Simulation summary

Within revTPSS, Zn3AsCl3 (Pm, monoclinic) is found to have an electron band mass of 0.24 m0.